DFT results

compound & symmetry & method & result \\
\hline
Ag$_{2}$HfI$_{2}$Cl$_{4}$ & P2/c, monoclinic & r2SCAN+rVV10 & mass density 4.97 g/cc; decomposition energy (negative if stable) 8 meV per atom; cohesive energy (E$_{coh}$) 3.67 eV/atom \\
W$_{28}$Mo$_{3}$N$_{48}$ & P31m, trigonal & r2SCAN meta-GGA & E$_{f}$ -0.47 eV/atom \\
MoTeO6 & R-3 & r2SCAN meta-GGA & mass density 5.50 g/cc; decomposition energy (negative if stable) 56 meV per atom; cohesive energy (E$_{coh}$) 4.56 eV/atom \\
LaSb$_{3}$O$_{9}$ & P2$_{1}$/m, monoclinic & r2SCAN meta-GGA & compression modulus 141 GPa \\